Calculated properties

We ran HSE06+D3 on SnCl4 [I-42m] and found that its calculated VBM–CBM gap is 5.1 eV.

We ran vdW-DF2 on ordered Ga0.25Al0.75Sb0.5As0.5 [Pmm2] and found that its incompressibility is 44 GPa.